Simulation summary

USbSe₄ (C2/m) by r²SCAN+rVV10 → magnetization M 0.00 μB/atom
ScPd₄In (C2/m) by r²SCAN → average volume per atom 16.4 Å^3/atom
K₂WO₄ (C2/m) by r²SCAN → slope of E_g versus pressure 77.4 meV/GPa, calculated slope of E_g versus the natural logarithm of volume -2.49 eV, calculated dE_g^dir/d ln V -3.09 eV, K 32.1 GPa
Rh₂Ir (Immm) by r²SCAN → enthalpy of formation -0.03 eV atom⁻¹
CsLaNiBr₆ (P312) by r²SCAN+U+rVV10 shifted to the HSE06 gap → n_o(589 nm) 1.81, index of refraction for c-polarized light (589 nm) 1.77
Rb₃AlS₃ (C2/m) by r²SCAN+rVV10 → effective mass of electrons in the [101] direction 0.37 m_0, effective mass of electrons in the plane perpendicular to that direction 0.38 m_0
K2MgBeP2 (Ibam) by r²SCAN+rVV10 → energy spacing of the two uppermost valence bands 0.00 eV
Ca₂CuAuN (P2₁/m) by r²SCAN → calculated electronic band gap 0.00 eV